We ran PET-MAD-S 1.6 (machine-learned potential) on Y3Zn2Ga [P-3m1] and found that its formation energy per atom is -0.5 eV per atom. When the ScGeTaO6 (100) surface [#102] (9.3 Å thick) is calculated with HSE06 hybrid DFT, the average distance from each atom to its closest neighbor is 1.869 Å, the slab thickness between the outermost nuclei is 9.102 Å and the minimum nearest-neighbour distance is 1.740 Å.